Calculated properties

Formula	Symmetry	Method	Ca-3d N(E$_F$) per eV per Ca atom	Zn-3d N(E$_F$) per eV per Zn atom	Al-3p N(E$_F$) per eV per Al atom
Ca$_3$Zn$_2$Al$_9$	Immm	DFT (r2SCAN)	0.36	0.012	0.24